DFT results

Compound, Case, Theory, Remark, Activation energy of diffusion [eV]
additional Br atom in a-Ta₂N, "in one cell, at the highest saddle of the easiest endless path, with nearby atoms Ta 2.42, Ta 2.43, Ta 2.56, N 2.66, Ta 2.67, N 2.72, N 2.73, Ta 2.76, Ta 2.95 Å away, without zero-point energy", r²SCAN, "not checked against measurements; a most stable site has a host atom moved to another place, and a lower one may have been missed; an unconverged hop may be higher; for H in metallic glasses such barriers are mostly above the measured ones; a learned potential made the glass", 4.58
additional Cl atom in a-Ta₄N, "in one cell, at the highest saddle of the easiest endless path, with nearby atoms Ta 2.47, Ta 2.47, Ta 2.49, Ta 2.51, Ta 2.62, Ta 2.98 Å away, without zero-point energy", RPBE on rescaled r2SCAN geometries, "not checked against measurements; a most stable site has a host atom moved to another place, and a lower one may have been missed; for H in metallic glasses such barriers are mostly above the measured ones; a learned potential made the glass", 2.26
additional B atom in a-Ta₃₆Si₁₄N₅₀, "in one cell, at the highest saddle of the easiest endless path, with nearby atoms N 1.54, N 1.57, Si 2.08, Ta 2.34, Ta 2.34, Ta 2.79 Å away, without zero-point energy", PBEsol on rescaled r2SCAN geometries, "not checked against measurements; the glass itself settled at a site, which makes this unsure; the glass itself settled at a saddle, which makes this unsure; a most stable site has a host atom moved to another place, and a lower one may have been missed; for H in metallic glasses such barriers are mostly above the measured ones; a learned potential made the glass", 2.90
additional N atom in a-Ta₅₀N₃₂O₁₈, "one model cell, bottleneck saddle of the easiest infinite path, saddle neighbours Ta 1.98/2.03/2.08/2.13 Å, ZPE not included", RPBE on rescaled r2SCAN geometries, "not checked against measurements; a most stable site has a host atom moved to another place, and a lower one may have been missed; an unconverged hop may be higher; exchange with the host's own atoms wasn't searched, and may be easier; for H in metallic glasses such barriers are mostly above the measured ones; a learned potential made the glass", 2.13
additional F atom in a-TaC, "mean of the supercells, without zero-point correction", PBEsol on rescaled r2SCAN geometries, "not checked against measurements; a site's energy may be too low, if the glass itself settled; a most stable site has a host atom moved to another place, and a lower one may have been missed; an unconverged hop may be higher; leaves out a cell with no converged saddle; for H in metallic glasses such barriers are mostly above the measured ones; a learned potential made the glass", 3.38
additional Ar atom in a-Ti₃₅Al₁₅N₅₀, "in one cell, at the highest saddle of the easiest endless path, with nearby atoms Ti 2.32, N 2.44, Al 2.51, N 2.52, N 2.57, Ti 2.59, Al 2.61 Å away, without zero-point energy", PBEsol on rescaled r2SCAN geometries, "not checked against measurements; a site's energy may be too low, if the glass itself settled; a cell of the glass isn't fully settled; the settled glass's own saddles weren't calculated, which makes the barrier unsure; a most stable site has a host atom moved to another place, and a lower one may have been missed; an unconverged hop may be higher; for H in metallic glasses such barriers are mostly above the measured ones; a learned potential made the glass", 5.82
additional Cl atom in a-TiSi, "mean of the supercells, without zero-point correction", PBEsol on rescaled r2SCAN geometries, "not checked against measurements; a site's energy may be too low, if the glass itself settled; a most stable site has a host atom moved to another place, and a lower one may have been missed; one hop may have a higher saddle; a saddle's energy may be too low, if the glass itself settled; an unconverged hop may be higher; for H in metallic glasses such barriers are mostly above the measured ones; a learned potential made the glass", 2.71
additional N atom in a-Ru₇₂B₂₈, "mean of the supercells, without zero-point correction", r²SCAN, "not checked against measurements; a most stable site has a host atom moved to another place, and a lower one may have been missed; an unconverged hop may be higher; for H in metallic glasses such barriers are mostly above the measured ones; a learned potential made the glass", 1.68
additional O atom in a-W₂C, "mean of the supercells, without zero-point correction", r²SCAN, "not checked against measurements; an unconverged hop may be higher; a most stable site has a host atom moved to another place, and a lower one may have been missed; for H in metallic glasses such barriers are mostly above the measured ones; a learned potential made the glass", 2.78
additional O atom in a-Ta₅₀Si₂₀N₃₀, "one simulation box, energy maximum along the lowest-barrier percolating route, surrounded by Ta at 1.96, 1.96 and 1.97 Å, before zero-point correction", PBEsol on rescaled r2SCAN geometries, "not checked against measurements; the glass itself settled at a site, which makes this unsure; a site's energy may be too low, if the glass itself settled; a most stable site has a host atom moved to another place, and a lower one may have been missed; for H in metallic glasses such barriers are mostly above the measured ones; a learned potential made the glass", 2.84
an extra C atom in amorphous Mo2C, "in one cell, at the highest saddle of the easiest endless path, with nearby atoms C 1.41, Mo 2.02, Mo 2.11, Mo 2.22, Mo 2.32, Mo 2.46 Å away, without zero-point energy", PBEsol on rescaled r2SCAN geometries, "not checked against measurements; a most stable site has a host atom moved to another place, and a lower one may have been missed; exchange with the host's own atoms wasn't searched, and may be easier; for H in metallic glasses such barriers are mostly above the measured ones; a learned potential made the glass", 2.94
additional F atom in a-Hf₄₁Si₁₁N₄₈, "mean of the supercells, without zero-point correction", r²SCAN, "not checked against measurements; a most stable site has a host atom moved to another place, and a lower one may have been missed; for H in metallic glasses such barriers are mostly above the measured ones; a learned potential made the glass", 2.79